{"formula": "bare Ir(111) slab", "case": "surface Ir atom (bonded to 9 Ir, and to C of the adsorbate; 0.1 Å above the adsorbate-free surface's top heavy atom; one of 2 alike) beside the adsorbed product of the step Ru(EtCp)2 → C14H17Ru* + H* (Ru(EtCp)2 dissociates at a C-H bond of an ethyl's CH3), surface coverage 0.98 nm⁻²", "xc": "r²SCAN ΔSCF on r²SCAN+rVV10 geometries", "remark": "its lab check passed, but had no case like this; the product may have lower forms", "Ir 4f7/2 XPS peak position on a Fermi-referenced binding-energy scale calibrated with one measured line [eV]": 60.46, "Ir 4f7/2 CLS relative to the substrate component [eV]": -0.35, "Ir 4f7/2 BE shift from the substrate line (initial-state part only) [eV]": -0.45, "final-state (screening) contribution to the Ir 4f7/2 binding energy shift from the substrate line [eV]": 0.10}
{"formula": "selenium–bismuth neutral-atom pair in isolation", "case": "lowest-energy state found, zero impact parameter, as a function of c.m. collision energy", "xc": "scalar-relativistic PBE0", "remark": "not checked against measurements", "minimum approach distance at an energy of 300 eV [Å]": 0.960, "minimum approach distance at an energy of 1000 eV [Å]": 0.712, "minimum approach distance at an energy of 3000 eV [Å]": 0.518}